First-principles data

We ran AM05 on ZnTe (zinc telluride) (P63mc) (-1% equibiaxial strain in (0001)) and found that its energy relative to the unstrained cell is 2.059 meV/atom and its mean in-plane stress, positive in tension is -1.073 GPa.
We ran MACE-MPA-0 (machine-learned potential) on AgCu2AlTe4 (silver copper aluminum telluride) (I-42m) (remark: without LO-TO splitting) and found that its highest zone-center phonon frequency is 281 cm-1.